First-principles data

Y7ScO12 (C2/c) by r2SCAN0 → E_form -3.91 eV atom⁻¹
V2GaC (P63/mmc) by r2SCAN → E_form -0.57 eV atom⁻¹
La3Mg7In4 (No. 12) by r2SCAN+rVV10 → E_form -0.39 eV atom⁻¹
Ba5Cr5O14 (No. 164) by r2SCAN → E_form -2.72 eV atom⁻¹